Calculated properties

According to GGA-PBEsol, the band of the antisymmetric deformation of SiH3 bonded to Si (4 modes per cell) at the reacting site after the step Si2H6(g) → SiH3* + SiH3* (at an adatom and the nearest rest atom (bare Si and bare Si)) on clean Si(111)-2×2 with adatoms (A<sub>cell</sub> = 1.5 nm²) (remark: not checked against measurements; the product may have lower forms) has a per-cell infrared absorption intensity for light polarized normal to the surface of 0.1 km/mol.
According to r2SCAN+rVV10, the band of the Si-O stretch of OH bonded to Si (mixed with the bend of OH bonded to Si; wag of SiH2 bonded to two O; the lower in wavenumber of 2 such; one mode per cell) at the reacting site after the step O-H* + O-SiH3* → (O)2SiH2* + H2 (earlier: SiH3(NiPr2) binds at O-H and loses NiPr2 as HNiPr2) on amorphous SiO<sub>2</sub> with a surface OH density of 4.1 nm⁻² (A<sub>cell</sub> = 1.5 nm²) (remark: not checked against measurements; one small patch, and a learned potential made the glass; the product may have lower forms) has a per-cell infrared absorption intensity for light polarized normal to the surface of 83 km/mol.